Compound, Space group, System, Functional, Calculated E_g [eV], observed
Au2SnSb, "Fd-3m, #227", -, MS-PBEl, 0.0, -
Fe4PtPdNi2, Cmmm, at 2.5 GPa, HSE03, 0.0, -
Hf3ZrPd4Ge4, Pm, -0.5% biaxial strain in the (001) plane, HSE06, 0.0, -
YLu2Sc3Pd6, "Immm, #71", under uniaxial strain of +0.5% in the [001] direction, HISS, 0.0, -
InB5PSb5, "P3m1, #156", -, HSE06, 0.0, -
Gd3Pt2AuIn3, "P-62m, #189", at the lattice parameters of La3Pt2AuIn3, r2SCAN, 0.0, -
TiW2Al5, "P4/mmm, #123", -, HSE06, 0.0, -
ScHfAu4Si2, "Amm2, #38", at the lattice parameters of ScHfPt4Si2, HSE06, 0.0, -
ReNiSn, "P-43m, #215", -, r2SCAN, 0.0, -
C4H8N12O6, "P21/c, #14", -, PBEsol+D3(BJ), 1.9, -
U2CoC2, "I4/mmm, #139", -, HSE06, 0.0, -
CsMgIrCl6, P312, -, HSEsol, 3.9, -
Ni4Pt4Cu, "I4/mmm, #139", (110) in-plane biaxial strain of +1.5%, PBEsol+DMFT, 0.0, -
V3W6Mo2, "C2/m, #12", -, PBEsol, 0.0, -
Li5PS4Cl2, "Amm2, #38", -, HSE06@PBE, 3.8, -
ordered Hf0.5Zr0.5S1.75Se0.25, "P3m1, #156", under uniaxial strain of -1% in the [0001] direction, HSE12, 1.4, -
Ru5Pt2Ni, "R-3m, #166", -, SCAN+rVV10, 0.0, -
GeTe, Pmma, -, mBEEF, 0.0, "GeTe (R3m): optical gap 0.8 eV (crystalline, approximate absorption edge, probably Burstein-shifted above the true gap)"
LaIn2BiSe4, P2/m, "+2.4% biaxial strain in the (010) plane, other dimensions held", WC, 0.2, -
CdHg2Zn3Se6, Pmm2, -, Hartree-Fock, 7.4, -
Ta2NbMo3, R-3m, -, r2SCAN+rVV10, 0.0, -
C6H8As2, "P21/c, #14", pressurized to 2 GPa, HSE06+D3(BJ), 1.6, -
RuPt, Pmma, -, BLYP, 0.0, -
AsSb5, "Cm, #8", "-2.4% biaxial strain in (001), no Poisson relaxation", LDA, 0.0, -
MgSnSTe, "Amm2, #38", -, HSE06, 0.0, -
IrPd3, Pm-3m, on the lattice of IrRh3, LDA, 0.0, -
gold(III) chloride (AuCl3), "P21/c, #14", under uniaxial strain of -0.5% in the [100] direction, r2SCAN+D3(BJ), 1.4, -
FeCo4Zn2Sn, "P4/mmm, #123", -, HSE06, 0.0, -
Au3Pd, I4/mmm, on the lattice of Au3Cu, r2SCAN+SOC, 0.0, -
CuAl2S3I, "Cm, #8", -, HSE06, 2.8, -
AgNiI4, "C2, #5", +1.5% shear deformation between [010] and [100], HSE06, 0.8, -
MnAu4Mg3, I4/mmm, -, PBEsol+SOC, 0.0, -